Computed values

ideal β-cristobalite GeO₂ (Fd3̄m) (biaxially strained by +2% in the (110) plane) was studied in rigid-ion Morse (force field), where its ΔE vs. the undeformed cell equals 9.002 meV atom⁻¹ and its average of the two in-plane principal stresses (tension taken as positive) equals 3.483 GPa.

Within SevenNet-0 (machine-learned potential), Fe1 Ga1 Mo1 (I4mm) (+3.6% axial strain along [001] at fixed cross-section) (remark: doubtful: it relaxed to a cell whose proportions differ from the given one's by over 8%) is found to have a ΔE vs. the undeformed cell of 10.81 meV atom⁻¹ and an applied uniaxial stress (σ > 0 for tension) of 6.171 GPa.